Computed values

| crystal | space group | case | theory | remark | result |
|---|---|---|---|---|---|
| BN | F-43m | Ni on B's site, charge +1, spin 1, about Cs symmetry, nucleus: N with 3 B at 1.53 to 1.57 Å and 1 Ni at 1.77 Å, 1.77 Å from the atom with the most spin, mean of 2 alike | r²SCAN on HSE06 geometries | in a test radical the isotropic part was over 25% off the all-electron value | isotropic part of the nitrogen-14 hyperfine tensor 9.24 MHz; axial part b of the ¹⁴N hyperfine interaction (A∥ = a$_{iso}$ + 2b) 5.89 MHz |
| Ga dangling bond back-bonded to three As atoms near the HfO$_{2}$/GaAs(110) interface | - | 1.0 Å into the GaAs from interface 2, the lower (110) face of GaAs against HfO2, total charge 0, reaction: Ga• + HF → Ga-F + H | r2SCAN meta-GGA | one path at one site in one model; not checked against measurements | total-energy change from separated reactants to separated products 0.44 eV |
| isolated Bi adatom at the B-type step (triangular microfacet) on Cu(111) | - | - | transition-state theory on PBEsol with r²SCAN+rVV10's prefactor | the same calculation in r2SCAN+rVV10 missed its lab check on barriers | ledge-diffusion hop rate per path along the step bottom at 25 °C 6.4e+06 s⁻¹; ledge-diffusion hop rate per path along the step bottom at 100 °C 7.3e+07 s⁻¹; ledge-diffusion hop rate per path along the step bottom at 250 °C 1.2e+09 s⁻¹; ledge-diffusion hop rate per path along the step bottom at 400 °C 5.5e+09 s⁻¹ |
| the reaction Ru(acac)2(CO)2* → Ru(acac)(CO)2* + acac* on Ru(10-15) precovered with 5.9 CO per nm² | - | 1.69 nm² cell, acac: acetylacetonate | harmonic transition-state theory on r²SCAN+rVV10//rev-vdW-DF2 | the same calculation in rev-vdW-DF2 missed its lab check on clean surfaces' barriers; DFT didn't follow the whole path; may be too fast, as any rise to the separated fragments isn't counted | decadic logarithm of the forward rate coefficient in s⁻¹ at 200 °C -0.8; decadic logarithm of the forward rate coefficient in s⁻¹ at 300 °C 2.0; decadic logarithm of the forward rate coefficient in s⁻¹ at 400 °C 3.9 |
| hydroxylated monoclinic HfO$_{2}$ ($\bar{1}$11) with terminal OH, bridging OH and H$_{2}$O densities of 2.3, 2.3 and 2.3 nm⁻² respectively | - | reaction O-H* + Ti(OiPr)4 → O-Ti(OiPr)3* + iPrOH (first ligand exchange), periodic surface cell, 1.31 nm² | ωB97M-V//r²SCAN+rVV10 | not checked against measurements; includes a rearrangement after desorption | desorption energy of the volatile product 0.06 eV |
| rupture of the In-N linkage in the In(NH$_{2}$)$_{2}$(NH$_{3}$)-NHIn(NH$_{2}$)$_{2}$(NH$_{3}$) cluster (a model of InN) by H$_{2}$O$_{2}$ with its O-O bond intact, in water | - | plus 3 explicit H2O, etchant conc. 1 M, route beginning with attachment of the incoming group to the metal | ωB97M-V/SMD//B3LYP-D4 | this method missed its lab check; the change with temperature is unreliable; the metal has fewer neighbors than in many solids, so may react far more easily than its film; the metal may hold too few waters; ωB97M-V's barriers on metals are below measured ones; forms with a further bridge, which can be much lower, were left out | Gibbs free energy barrier at 80 °C (largest rise from the reactants or any preceding minimum) 45.3 kJ/mol; log₁₀(k$_{TST}$/s⁻¹) per bond (80 °C, [etchant] = 1 M) 6.2 |
| interstitial H near the HfO$_{2}$/GaN(0001) interface | - | 5.1 Å into the GaN from interface 2, the N face, (000-1), of GaN against HfO2, bonded to 1 N at charge +1, bonded to 3 Ga at charge -1, Fermi level at the VBM of GaN, against H2 molecules | HISS | one site in one model; not checked against measurements | defect formation energy in charge state +1 -1.77 eV; defect formation energy in charge state 0 3.13 eV; defect formation energy in charge state -1 5.37 eV |
| trigermanium tetranitride (Ge$_{3}$N$_{4}$) | P6$_{3}$/m | β-Si$_{3}$N$_{4}$ structure, uniaxial tensile stress along [10$\bar{1}$0] | r2SCAN meta-GGA | - | E$_{strain}$ at tensile strain ε = 1% 0.7 meV/atom; E$_{strain}$ at tensile strain ε = 2.5% 5.2 meV/atom; E$_{strain}$ at tensile strain ε = 5% 21.9 meV/atom; E$_{strain}$ at tensile strain ε = 7.5% 49.5 meV/atom; E$_{strain}$ at tensile strain ε = 10% 88.1 meV/atom; E$_{strain}$ at tensile strain ε = 12.5% 136.7 meV/atom |
| N-on-O substitutional defect near the amorphous Al$_{2}$O$_{3}$/amorphous InGaZnO$_{4}$ heterointerface | - | 2.6 Å into the amorphous Al2O3 from interface 2, at a site bonded to 2 Al, Fermi level at the VBM of amorphous InGaZnO4, against N2 molecules and O2 molecules | HSE06 hybrid DFT | one site in one model; not checked against measurements | defect formation energy in charge state 0 5.23 eV; defect formation energy in charge state -1 7.89 eV |
| amorphous mixed oxide of indium, gallium and zinc in the atomic proportions 2:1:2 | - | Ga atom (bonded to 4 O; 3.30 Å from the defect) at an O vacancy with one H 2.9 Å away (charge -1; as H on metal; the missing O was bonded to 2 Ga and 1 Zn; the metals nearest to the vacant site are In at 2.1 Å, In at 2.1 Å, Zn at 2.2 Å, Zn at 3.3 Å and Ga at 3.4 Å) | LAK on r²SCAN geometries | such values missed their lab check; a learned potential made the glass; it may ionize in a larger cell; metals trap two of the electrons, and in HSE06 such forms are almost never as stable as charge +1; includes a lasting rearrangement of the glass | C_Q (e²qQ/h) of ⁷¹Ga -19.4 MHz |
| low-cristobalite SiO$_{2}$(101) (single-silanol coverage: 4.9 nm⁻²) | - | band of the twist of SiH2 bonded to N and O (one mode per cell) at the reacting site after the step O-SiMe3* + SiH2(NEt2)2 → O-SiH2(NEt2)* + SiMe3(NEt2) (earlier: SiMe3(NMe2) binds at O-H and loses NMe2 as HNMe2), supercell cross-section 1.6 nm² | DFT (PBEsol) | not checked against measurements; the product may have lower forms; rough, from few k-points | I$_{IR}$ per cell (in-plane, x + y) 32 km/mol |
| NH$_{2}$ adlayer on Al-terminated Ni$_{2}$Al$_{3}$(10$\bar{1}$1) | - | cell cross-section 1.21 nm^2 | r²SCAN+rVV10//rev-vdW-DF2 | not checked against measurements; the surface itself rearranges; at best metastable in rev-vdW-DF2 | E$_{form}$ per adsorbate (mean, 14.9 nm⁻², reference states NH$_{3}$(g), H$_{2}$(g)) -0.38 eV |